r²SCAN predicts that YCrRuB6 in Imm2 (no spin) has a density of 5.96 g/cm³, a cohesive energy of 6.16 eV/atom and a states at Fermi level of 0.44 per eV per atom.